Calculated properties

| crystal | case | functional | remark | result |
|---|---|---|---|---|
| aqueous Si(OH)$_3$-F + H2O reaction (Si-F cleavage) | associative pathway in pure water, 3 extra explicit H2O | LC-ωPBE-D3(BJ)/SMD//B3LYP-D4 | this method missed its lab check; the change with temperature is unreliable | log10 of the Eyring rate per bond in s⁻¹ (80 °C, in pure water) 0.0; log10 of the Eyring rate per bond in s⁻¹ (160 °C, in pure water) 0.7 |
| the aqueous cleavage of the Si-O bond of Si(CH3)3-OSiH3 (a cluster model of a low-k organosilicate) by H2O2 (keeping its O-O bond) | 3 further explicit waters, etchant at 1 mol/L, associative path | ωB97M-V/C-PCM//B3LYP-D4 | this method missed its lab check; the change with temperature is unreliable | log10 of the Eyring rate per bond in s⁻¹ (80 °C, 1 mol/L of etchant) -10.9 |